Computed values

gaseous AsOBr2, name: dibromooxoarsenic
functional: G0W0@ωB97X-D3(BJ)//ωB97X-D3(BJ)
remark: not checked against measurements
ionization energy of occupied level 19, counted from the highest, degenerate levels grouped: 29.5 eV
ionization energy of occupied level 20, counted from the highest, degenerate levels grouped: 30.5 eV

gaseous CuCp(py), name: (cyclopentadienyl)(pyridine)copper
functional: G0W0@ωB97X-D3(BJ)//ωB97X-D3(BJ)
remark: not checked against measurements
ionization energy of occupied level 19, counted from the highest, degenerate levels grouped: 18.6 eV
ionization energy of occupied level 20, counted from the highest, degenerate levels grouped: 21.2 eV
ionization energy of occupied level 21, counted from the highest, degenerate levels grouped: 21.4 eV
ionization energy of occupied level 22, counted from the highest, degenerate levels grouped: 25.0 eV
ionization energy of occupied level 23, counted from the highest, degenerate levels grouped: 25.7 eV
ionization energy of occupied level 24, counted from the highest, degenerate levels grouped: 26.0 eV

gaseous Co(CO)(NO)(NMe3), name: carbonyl(nitrosyl)(trimethylamine)cobalt
functional: G0W0@ωB97X-D3(BJ)//ωB97X-D3(BJ)
remark: not checked against measurements; spin-contaminated
ionization energy of occupied level 19, counted from the highest, degenerate levels grouped: 15.0 eV
ionization energy of occupied level 20, counted from the highest, degenerate levels grouped: 15.1 eV
ionization energy of occupied level 21, counted from the highest, degenerate levels grouped: 15.1 eV
ionization energy of occupied level 22, counted from the highest, degenerate levels grouped: 15.2 eV
ionization energy of occupied level 23, counted from the highest, degenerate levels grouped: 15.3 eV
ionization energy of occupied level 24, counted from the highest, degenerate levels grouped: 16.0 eV

gaseous B(OiPr)2, name: diisopropoxoboron
functional: G0W0@ωB97X-D3(BJ)//ωB97X-D3(BJ)
remark: not checked against measurements
ionization energy of occupied level 19, counted from the highest, degenerate levels grouped: 19.5 eV
ionization energy of occupied level 20, counted from the highest, degenerate levels grouped: 20.3 eV
ionization energy of occupied level 21, counted from the highest, degenerate levels grouped: 22.7 eV
ionization energy of occupied level 22, counted from the highest, degenerate levels grouped: 25.0 eV
ionization energy of occupied level 23, counted from the highest, degenerate levels grouped: 31.2 eV
ionization energy of occupied level 24, counted from the highest, degenerate levels grouped: 31.9 eV

gaseous dmap, name: 1-dimethylamino-2-propoxyl radical
functional: G0W0@ωB97X-D3(BJ)//ωB97X-D3(BJ)
remark: not checked against measurements
ionization energy of occupied level 19, counted from the highest, degenerate levels grouped: 16.8 eV
ionization energy of occupied level 20, counted from the highest, degenerate levels grouped: 18.9 eV
ionization energy of occupied level 21, counted from the highest, degenerate levels grouped: 20.2 eV
ionization energy of occupied level 22, counted from the highest, degenerate levels grouped: 23.0 eV
ionization energy of occupied level 23, counted from the highest, degenerate levels grouped: 24.2 eV
ionization energy of occupied level 24, counted from the highest, degenerate levels grouped: 28.8 eV